Computed values

crystal	case	functional	net spin on the atom (in its Voronoi cell) [electrons]	net s spin on the atom (in its PAW sphere) [electrons]	net p spin on the atom (in its PAW sphere) [electrons]
Si	chlorine on a lattice site, charge +2, spin 1/2, about C2v symmetry, nucleus: Si with 4 Si at 2.35 to 2.36 Å, 3.89 Å from the atom with the most spin, mean of 2 alike	HSE06	0.006	0.001	0.001